Simulation summary

mBEEF gives a (110) slab of Ir3Ru (P4/mmm) (thickness t = 9.5 Å) (remark: doubtful: it includes the strain energy of another functional's geometry) a surface energy of 3.25 J/m².
HSE06+D3(BJ) gives an atomically thin sheet of In2Te3 (P1) (2L) (remark: doubtful) an electron affinity (EA) of 4.99 eV.
hybrid DFT (HSE06) gives InTaO4 (Cmmm) a theoretical band gap E_g of 4.19 eV.
WC gives substitutional Ta on the Hf site (TaHf) in Cr3Hf2Mn (R-3m) (site fraction 1/8) a DOS within ~0.4 eV of E_F of 0.891 states/eV per atom.